Relaxed structures from a DFT study of Mg on Hf's site next to W on Hf's site in HfO2 (P21/c)

They can include metastable forms, forms that only their symmetry keeps from distorting, and reference structures, such as a clean host or a free molecule. Many lattices were held, and may come from another functional. Learned potentials proposed many of the starting structures, and made any amorphous part.

A supercell with the defect (46 Hf, 1 Mg, 96 O and 1 W atoms, charge -2, net moment 2 μB), relaxed in HSE06:
144
Lattice="-4.2489 10.3633 -5.2169 4.2489 10.3633 5.2169 11.0918 -5.1816 -5.2374" pbc="T T T"
Mg 7.812 5.327 -8.842
O 6.165 6.516 -7.92
O 6.608 3.794 -7.713
O 6.676 9.027 -7.732
O 8.484 0.871 -7.051
O 3.363 6.049 -7.037
O 8.485 11.246 -7.046
O 8.574 6.047 -6.941
Hf 5.128 4.979 -6.792
Hf 5.099 10.129 -6.768
Hf 7.342 7.499 -6.351
Hf 7.316 2.39 -6.335
Hf 2.194 7.544 -6.303
O 8.998 -1.695 -6.024
O 3.912 3.471 -6.028
O 9.019 3.462 -6.026
O 3.908 8.639 -6.028
O -1.207 8.654 -6.002
O 9.026 8.659 -6.032
O 10.752 -3.843 -5.451
O 5.748 1.26 -5.35
O 10.852 1.267 -5.357
O 5.741 11.624 -5.352
O 10.853 11.613 -5.355
O 0.638 6.42 -5.338
O 5.744 6.434 -5.333
O 10.847 6.447 -5.332
O 0.627 11.61 -5.335
O 6.222 3.93 -5.107
O 1.109 9.102 -5.11
O 6.219 9.114 -5.124
O 8.054 1.719 -4.427
O 2.94 6.898 -4.418
O 8.029 6.924 -4.405
O -2.203 12.09 -4.427
O 2.936 12.082 -4.428
O 8.058 12.086 -4.44
Hf 4.661 2.811 -4.157
Hf 9.755 2.825 -4.174
Hf 4.668 7.989 -4.156
Hf 9.762 7.98 -4.157
Hf 9.801 13.211 -4.155
Hf 9.817 -2.437 -4.142
Hf -0.47 8.004 -4.113
Hf -0.535 13.132 -4.145
Hf 4.649 13.169 -4.15
Hf 6.898 0.209 -3.701
Hf 11.978 0.222 -3.714
Hf 1.757 5.393 -3.69
Hf 6.87 5.404 -3.706
Hf 11.978 5.404 -3.719
Hf 1.754 10.571 -3.69
Hf 6.889 10.586 -3.722
Hf 11.987 10.579 -3.715
Hf 6.874 15.765 -3.699
O 8.602 -0.889 -3.418
O 3.476 4.305 -3.413
O 8.579 4.311 -3.414
O 3.489 9.497 -3.429
O 8.595 9.496 -3.423
O 3.468 14.671 -3.418
O 8.569 14.67 -3.429
O -1.575 9.45 -3.312
O 10.423 11.674 -2.753
O 5.316 1.331 -2.735
O 10.42 1.336 -2.745
O 0.196 6.518 -2.723
O 5.308 6.518 -2.726
O 10.406 6.511 -2.737
O 0.18 11.678 -2.707
O 5.32 11.698 -2.747
O 5.299 16.88 -2.731
O 5.785 -1.342 -2.502
O 0.663 3.841 -2.495
O 5.783 3.845 -2.501
O 10.896 3.847 -2.532
O 0.743 9.034 -2.503
O 5.792 9.025 -2.51
O 10.898 9.018 -2.509
O 0.663 14.201 -2.488
O 5.773 14.211 -2.505
O 2.515 0.87 -1.833
O 7.621 0.864 -1.815
O 7.613 6.048 -1.809
O 2.502 6.053 -1.809
O 12.711 6.056 -1.839
O 7.621 11.235 -1.826
O 2.523 11.25 -1.827
O 2.493 16.421 -1.813
W -0.889 10.141 -1.57
Hf 4.219 -0.222 -1.53
Hf -0.897 4.952 -1.517
Hf 4.215 4.953 -1.523
Hf 9.335 4.966 -1.544
Hf 4.228 10.148 -1.546
Hf 9.343 10.152 -1.545
Hf -0.892 15.327 -1.525
Hf 4.2 15.329 -1.53
Hf 6.435 2.371 -1.087
Hf 11.562 2.377 -1.099
Hf 1.32 7.567 -1.094
Hf 6.438 7.552 -1.09
Hf 11.566 7.558 -1.091
Hf 1.308 12.717 -1.085
Hf 6.456 12.745 -1.099
Hf 1.306 17.954 -1.067
Hf 1.315 2.331 -1.043
O 3.037 3.465 -0.809
O 8.154 3.461 -0.813
O 13.242 3.49 -0.818
O 3.054 8.647 -0.811
O 8.155 8.645 -0.814
O 3.035 13.825 -0.802
O 4.87 6.436 -0.117
O 9.983 6.439 -0.127
O 4.887 11.619 -0.139
O 0.237 3.945 0.117
O 5.346 3.919 0.106
O 10.457 3.931 0.096
O 0.227 9.135 0.062
O 5.358 9.107 0.099
O 10.458 9.11 0.105
O 0.245 14.285 0.12
O 5.353 14.279 0.11
O 0.218 19.461 0.074
O 2.059 6.92 0.798
O 7.179 6.894 0.793
O 12.289 6.902 0.792
O 2.078 12.073 0.792
O 7.198 12.075 0.778
O 2.07 17.258 0.798
Hf 3.78 8.001 1.081
Hf 8.899 7.985 1.071
Hf 3.792 13.168 1.08
Hf 5.99 5.389 1.527
Hf 6.011 10.582 1.511
O 2.615 4.333 1.802
O 2.603 9.493 1.802
O 7.725 9.479 1.803
O 2.609 14.661 1.81
O 4.436 6.526 2.491
O 4.457 11.683 2.458
O 4.925 9.036 2.7
Hf 3.367 10.163 3.713
